[HSE06] Th2C2Te (C2/c): volume = 21.6 Å³ per atom
[r2SCAN+rVV10] HgDyCsTe3 (Cmcm): shear modulus = 15 GPa, Young's modulus = 36 GPa
[r2SCAN+U] α-Sr2CuB2O6 (20-1): ionization energy = 4.64 eV
[r2SCAN] Li2BeSiO4 (Pc): density = 2.71 g/cm³, energy above competing phases = -37 meV/atom, cohesive energy = 5.69 eV/atom; vs observed: density 2.688 g/cm³ (liberite)